DFT results

An O atom (neighbours Ga at 1.82 Å (which has 3 O), Ga at 1.89 Å (4 O), In at 2.11 Å (6 O); 2.33 Å from the defect) at an O vacancy (charge +1; the missing O was bonded to 1 In, 1 Ga and 2 Zn; nearest metals Ga at 1.8 Å, Zn at 2.1 Å, In at 2.3 Å, Zn at 2.7 Å and Ga at 3.5 Å) in a-InGaZnO₄ (cooling rate 270 K/ps) was studied in HSE06 on r²SCAN geometries (remark: not checked against measurements; a learned potential made the glass; it may ionize in a larger cell; this form is never the stable one in HSE06), where its contact hyperfine parameter for O-17 equals -68.4 MHz, its principal value of A(¹⁷O) with the smallest magnitude equals -60.9 MHz, its principal ¹⁷O hyperfine coupling constant of intermediate magnitude equals -61.6 MHz and its largest-magnitude principal value of the ¹⁷O hyperfine tensor equals -82.7 MHz.